Simulation summary

1. WCo (Pmma), -0.75% biaxial strain in the (001) plane: r²SCAN+rVV10 calculated band gap 0.0 eV
2. PtCuGa$_{2}$ (I-4m2, #119): HSE06 lowest optical phonon at the zone centre (negative if imaginary) 98.78 cm⁻¹
3. BaPt4Cd (F-43m), +2% biaxial strain in the (001) plane: HSE06 lowest optical phonon at the zone centre (negative if imaginary) 56.21 cm⁻¹
4. ordered AlP$_{0.4}$As$_{0.2}$Sb$_{0.4}$ (I-4m2, #119): r²SCAN+SOC formation energy -0.5 eV/atom
5. ordered Sr$_{0.5}$Ca$_{1.5}$P (R-3m, #166): rVV10 formation energy -0.9 eV/atom
6. GaAl2P3 (I-4m2): LDA calculated band gap 1.4 eV
7. ordered Hf$_{0.25}$Ti$_{0.75}$N (Pm-3m, #221): PBEsol density of states within about 0.2 eV of the Fermi level 0.421 states/eV per atom
8. AlBiCl$_{6}$ (P312, #149): mTASK (remark: doubtful) hole mass (harmonic mean over directions) 3.374 m_e
9. ordered Mg$_{0.75}$Hg$_{0.25}$S (P-43m, #215): r²SCAN volume 23 Å³/atom
10. ordered Hg$_{0.25}$Cd$_{0.75}$Se$_{0.25}$Te$_{0.75}$ (P3m1, #156): PBEsol lowest optical phonon at the zone centre (negative if imaginary) 19.96 cm⁻¹, mean lattice thermal conductivity at 300 K 1.885 W/(m K), lattice thermal conductivity across the c axis at 300 K 2.012 W/(m K), lattice thermal conductivity along the c axis at 300 K 1.633 W/(m K), mean lattice thermal conductivity at 300 K with a single isotope of each element 1.898 W/(m K)
11. Sc$_{3}$Pt$_{2}$Mg (P4/mmm, #123): PBEsol volume 19 Å³/atom
12. Ag2InSn (Amm2): HSE06 density of states within about 0.2 eV of the Fermi level 0.253 states/eV per atom, mean Fermi velocity 10.75 10⁵ m/s